Calculated properties

Formula  Space group  Theory  Bulk modulus B0 [GPa]
Re1 Si4 Ti5  P4/m  DFT (r2SCAN)  174